Calculated properties

At the r2SCAN on HSE06 geometries level, a scandium–gallium defect pair (ScZr–GaZr) in monoclinic ZrO2 [No. 14] (charge -1, spin 1/2, about C1 symmetry, nucleus: Zr with 7 O at 2.05 to 2.29 Å, 4.75 Å from the atom with the most spin) (remark: this charge is never the stable one; the isotropic part is numerically unsure by about 3 MHz; the isotropic part lacks core polarization; in a test radical the isotropic part was over 25% off the all-electron value) shows a ⁹¹Zr Fermi contact term A_iso of -0.59 MHz.
At the ωB97M-V/C-PCM//B3LYP-D4 level, ScCl2(H2O)–OSc(OH)2(H2O) + H3O⁺(aq) (Sc–O acid hydrolysis, Sc2O3 cluster model) (hydrolysis reaction, 3 additional explicit waters, etchant concentration 1 mol/L) (remark: this method missed its lab check; includes the metal's uptake of water; the metal may hold too few waters; forms with a further bridge, which can be much lower, were left out) shows a G(reactant complex) − G(separated reactants) at 25 °C of -185.7 kJ/mol, a free energy barrier to Sc–O bond breaking measured from the isolated reactants at 25 °C of -119.5 kJ/mol and a Gibbs free energy of the product complex relative to the separated reactants at 25 °C of -135.0 kJ/mol.
According to PBEsol ΔSCF on r2SCAN+rVV10 geometries, a Cl atom (bonded to 2 Ta of the surface) of reacted SiCl2 (split into ClSi (on N and Ta) and Cl (on Ta)) on bare, distorted (100) surface of cubic TaN (surface concentration Γ = 0.65 nm⁻²) (remark: not checked against measurements; the thin slab distorts; the surface is metastable, as it has a lower form; includes a rearrangement of the slab; the slab is probably too thin, so it may be 0.4 eV off; other products may be lower) has a Cl 2p3/2 BE shift (after adding the work function of the surface without adsorbates, reference: Cl attached to Si in SiCl2 vapor) of -3.57 eV.
According to rev-vdW-DF2, C2H6_ad → 2 CH3_ad on Pt(111) (remark: not checked against measurements) has a reaction energy for separately adsorbed reactants and products of -0.06 eV.